InAlB2SbP3 (Pmm2) was studied in r²SCAN+SOC, where its enthalpy of formation equals 0.0 eV atom⁻¹.

Within PBEsol, the strontium platinum oxide SrPtO3 (Imma) ((100) biaxial strain, ε = -2%) is found to have a V/N of 12 Å3/atom.

Within SCAN, the Nb-Ni-Ga compound NbNi2Ga (P4/mmm) is found to have a V/N of 13 Å3/atom.

Within PBEsol, the Nb-Rh-Ni compound NbRhNi4 (F-43m) is found to have a ν_VRH of 0.293, a longitudinal sound speed in the polycrystalline material of 6.430 km/s, a transverse elastic wave velocity in the polycrystal of 3.480 km/s and a Debye temperature Θ_D from the average sound velocity of 507.3 K.